Simulation summary

| Formula | Symmetry | Case | lab value | Functional | Result |
|---|---|---|---|---|---|
| Eu3Cu2Se4 | #58 | - | - | r²SCAN | density 6.63 g/cm³; energy above competing phases 136 meV/atom; cohesive energy 4.22 eV/atom |
| MgCr3Se4 | #221 | - | - | r²SCAN | density 5.35 g/cm³; energy above competing phases 31 meV/atom; cohesive energy 3.66 eV/atom; states at Fermi level 0.30 per eV per atom |
| Ca7Pm5Tl2Sn2N4 | #10 | - | - | r²SCAN+rVV10 | density 5.98 g/cm³; energy above competing phases 12 meV/atom; states at Fermi level 0.38 per eV per atom |
| BeGa2Te2 | I41/amd | - | - | r²SCAN | density 5.09 g/cm³; energy above competing phases 43 meV/atom; cohesive energy 3.12 eV/atom |
| Sr8ScHfV6O24 | #221 | - | - | r²SCAN | density 5.64 g/cm³; energy above competing phases 34 meV/atom; cohesive energy 6.17 eV/atom; states at Fermi level 0.19 per eV per atom |
| zinc hexathiohypodiphosphate | #12 | - | density = 3.24 g/cm³ (monoclinic, calculated from lattice parameters, X-ray) | r²SCAN+rVV10 | density 3.23 g/cm³; energy above competing phases -3 meV/atom; cohesive energy 3.42 eV/atom |
| Ba2Pb2NiFe2O8 | I4/mmm | - | - | r²SCAN+U+rVV10 | density 7.13 g/cm³; energy above competing phases 86 meV/atom; states at Fermi level 0.15 per eV per atom |
| MgAs2O6 | #162 | - | - | r²SCAN+rVV10 | density 5.06 g/cm³; energy above competing phases -70 meV/atom; cohesive energy 4.62 eV/atom |
| spinel ZFO | - | - | density = 5.21 g/cm³ (franklinite) | r²SCAN+U | density 5.31 g/cm³; energy above competing phases 0 meV/atom |
| Sr3PtN2S2 | #1 | - | - | r²SCAN | density 4.66 g/cm³; energy above competing phases 73 meV/atom; cohesive energy 4.79 eV/atom; states at Fermi level 0.13 per eV per atom |
| WReSi | #62 | - | - | r²SCAN | density 15.30 g/cm³; cohesive energy 6.75 eV/atom; states at Fermi level 0.645 per eV per atom |
| Cu3WSe5 | #5 | - | - | r²SCAN+rVV10 | density 6.22 g/cm³; energy above competing phases 86 meV/atom; cohesive energy 4.06 eV/atom |
| AgNbSiS4 | #62 | - | - | r²SCAN+rVV10 | density 4.38 g/cm³; energy above competing phases 117 meV/atom; cohesive energy 4.61 eV/atom |
| Na2BaMgI6 | #4 | - | - | r²SCAN | density 4.27 g/cm³; energy above competing phases 33 meV/atom; cohesive energy 2.90 eV/atom |
| Y2ZrBi2Se | #194 | - | - | r²SCAN | density 7.72 g/cm³; energy above competing phases 133 meV/atom; cohesive energy 4.64 eV/atom; states at Fermi level 0.38 per eV per atom |
| Ni2CuC2 | #166 | - | - | r²SCAN+rVV10 | density 7.26 g/cm³; energy above competing phases 138 meV/atom; cohesive energy 5.74 eV/atom; states at Fermi level 0.57 per eV per atom |
| Sr2YAlO5 | #11 | - | - | r²SCAN | density 4.67 g/cm³; energy above competing phases 57 meV/atom; cohesive energy 6.16 eV/atom |
| Ir2TaGa | I4/mmm | - | - | PBEsol | density 17.80 g/cm³; energy above competing phases 23 meV/atom; states at Fermi level 0.23 per eV per atom |
| Zn2InRuO6 | R3 | - | - | r²SCAN | density 6.66 g/cm³; energy above competing phases 40 meV/atom; cohesive energy 4.32 eV/atom |
| Al2TiS4 | #122 | - | - | r²SCAN+rVV10 | density 3.03 g/cm³; energy above competing phases 47 meV/atom; cohesive energy 4.87 eV/atom; states at Fermi level 0.08 per eV per atom |
| ZnGa2SiAs4 | #82 | - | - | r²SCAN | density 5.00 g/cm³; energy above competing phases 10 meV/atom; cohesive energy 3.27 eV/atom |
| α-Mg3Bi2 | P-3m1 | - | density = 5.945 g/cm³ (298 K) | r²SCAN+rVV10 | density 5.91 g/cm³; cohesive energy 2.42 eV/atom |
| ZnScNb2N5 | #62 | - | - | r²SCAN | density 5.62 g/cm³; energy above competing phases 108 meV/atom; cohesive energy 5.79 eV/atom |
| silicon dioxide | #12 | without spin polarization | SiO2 (amorphous, fused quartz glass): density = 2.2 g/cm³ (293 K); SiO2 (quartz, P3121): cohesive energy = 446 kcal/mol (298 K) | r²SCAN | density 2.10 g/cm³; cohesive energy 6.43 eV/atom |